Calculated properties

crystal, space group, case, theory, remark, result
gas-phase reaction SiH3(dmae) → SiH3 + dmae, -, dmae: 2-dimethylaminoethoxo, ωB97M-V//PBE0-D3(BJ), not checked against measurements, "DH_298 (bond dissociation enthalpy) 465.3 kJ/mol; Δ_rG (298 K, 1 bar) 411 kJ/mol; Δ_rG (500 K, 1 bar) 373 kJ/mol; Δ_rG (700 K, 1 bar) 335 kJ/mol"
Ni (nickel), Fm-3m, "adsorbed O* on the (111) facet, fcc-hollow O, 3-fold coordinated by terrace Ni in the middle of a terrace 12.0 Å across, non-reconstructed (557) slab with close-packed A-type edges (square microfacets), 7.3 Å of step per adsorbate", r2SCAN+rVV10 on rescaled PBEsol geometries, -, μ(O) 0.2 Bohr magnetons
H2_ad → 2 H_ad on Ru(0001) with a preadsorbed O layer of 11.8 atoms nm⁻², -, in-plane cell area 1.02 nm², rev-vdW-DF2, this method missed its lab check on clean surfaces' barriers; it binds differently on the clean surface, "transition-state destabilization relative to the clean surface, both energies referenced to the gas (positive = less stable) 0.68 eV"
Sr-site-substituted SrTiO3 in the perovskite structure (3 Ba per 4 f.u.), -, "lowest arrangement found, (110) film at +2% biaxial strain, space group Pm, pseudocubic axes a ≤ b, single domain at 0 K and fixed strain", r2SCAN+rVV10 with PBEsol's Born charges and ε∞, "this method missed its lab check; for one orientation of the dopants; the cell is polar, so this may be a frozen ferroelectric's response; omits the quantum motion that keeps real SrTiO3 non-polar", avg. static dielectric constant κ 44.3; total (electronic + ionic) out-of-plane dielectric constant 53.3; ε_s along a 48.8; static permittivity in the b direction 48.8; static dielectric constant along c 35.3
ferroelectric LiNbO3, R3c, Ta on Li's site, DD-RSH-CAM, -, "PL FWHM (300 K, hole capture, initial charge +3) 0.67 eV"
an isolated pair of neutral Zr and Tc atoms, -, "lowest electronic state found, relative to the separate atoms", scalar-relativistic ωB97M-V, not checked against measurements, two-body interaction energy at 1.3 Å separation 34.71 eV; two-body interaction energy at 1.4 Å separation 18.08 eV; two-body interaction energy at 1.5 Å separation 8.008 eV; two-body interaction energy at 1.6 Å separation 2.122 eV; two-body interaction energy at 1.8 Å separation -2.508 eV; two-body interaction energy at 2 Å separation -3.343 eV
SeH⁺ + SiH3 dissociation channel of isolated SeH(SiH3)⁺, -, -, ωB97M-V//ωB97X-D3(BJ), not checked against measurements, dissociation energy (T = 0 K) 3.87 eV
7-layer stack of H-MoTe2 in AbA BcB CaC AbA BcB CaC AbA stacking, -, "site order: bottom to top, uppercase = anion", rev-vdW-DF2 with spin-orbit coupling, not checked against measurements, change in average atomic-site electrostatic potential from layer 1 to layer 2 (numbered from the bottom up) -49.8 mV; change in average atomic-site electrostatic potential from layer 2 to layer 3 (numbered from the bottom up) -59.8 mV; change in average atomic-site electrostatic potential from layer 3 to layer 4 (numbered from the bottom up) -59.7 mV; change in average atomic-site electrostatic potential from layer 4 to layer 5 (numbered from the bottom up) -59.7 mV; change in average atomic-site electrostatic potential from layer 5 to layer 6 (numbered from the bottom up) -59.8 mV; change in average atomic-site electrostatic potential from layer 6 to layer 7 (numbered from the bottom up) -65.8 mV